Simulation summary

GGA-PBEsol run on Rh4Ni3Ge (I4/mmm) finished: density of states N(E) averaged over approximately EF ± 0.4 eV = 1.376 states/eV per atom, near-EF spin polarization = -7.84 %, highest spin moment of any atom = 0.462 Bohr magnetons
GGA-PBEsol run on Mg3Zn8Ga (Cm) finished: density of states N(E) averaged over approximately EF ± 0.4 eV = 0.284 states/eV per atom
r2SCAN meta-GGA run on Cu2Sb-type MnAlGe (P4/nmm), Ga substituting for Ge, 1 in 8 finished: density of states N(E) averaged over approximately EF ± 0.4 eV = 0.337 states/eV per atom, near-EF spin polarization = 23.38 %, total spin magnetic moment of the cell = 18.05 Bohr magnetons, highest spin moment of any atom = 2.498 Bohr magnetons
GGA-PBEsol run on Ca2Ir4Ga3Sn (P-4m2), Sn_Ir^× (site 2 of 3), calculated in a cell of 30 atoms finished: density of states N(E) averaged over approximately EF ± 0.4 eV = 0.438 states/eV per atom